| Crystal | Symmetry | Theory | Formation energy [eV atom⁻¹] |
|---|---|---|---|
| Cd$_{2}$Si$_{2}$SbAs$_{3}$ | #5 | DFT-PBEsol | 0.0 |